DFT results

Pt3YP (space group Pm), selenium atom occupying a phosphorus lattice site, 1 in 6 by GGA-PBEsol => density of states within about 0.4 eV of the Fermi level 0.471 states/eV per atom
Mo2S3 (space group P2_1/m) by GFN1-xTB (tight binding) (remark: doubtful: it relaxed to a cell whose proportions differ from the given one's by over 8%) => theoretical band gap 0.00 eV
Sc2PBi (space group R3m), neutral bismuth self-interstitial, 28-atom cell by r2SCAN meta-GGA => largest shift of a host atom 2.265 Å
KCN (001) surface (space group Pmmn), 15.8 Å film by HSE06 hybrid DFT => electron affinity 1.07 eV